revTPSS run on B35 FeGe, spins ferromagnetic finished: DOS near E_F (about ±0.4 eV) = 0.774 states/eV per atom, degree of spin polarisation around E_F = -35.21 %, maximum atom-resolved spin moment = 1.505 μ_B; vs experimental value: FeGe (hexagonal, P6/mmm): ordered moment = 1.67 μB (for Fe, 4.2 K)
rev-vdW-DF2 run on IIn (space group Cmcm, #63) (remark: doubtful) finished: reciprocal of the direction-averaged inverse hole effective mass = 0.273 m₀
GFN1-xTB (tight binding) run on AlGa₃O₆ (space group Cm, #8), +1.5% uniaxial strain along [001] finished: strain energy per atom = 1.324 meV atom⁻¹, tension-positive uniaxial stress = 2.553 GPa
PET-MAD-S 1.6 (machine-learned potential) run on CdP₂Pb (space group R3m, #160) (remark: without LO-TO splitting) finished: ω_max(Γ) = 287 1/cm